{"compound": "Pb2Sn2TeSSe2", "space_group": "Cm", "system": "1 + 1 superlattice", "method": "optB88-vdW", "electron effective mass [mₑ]": 0.21}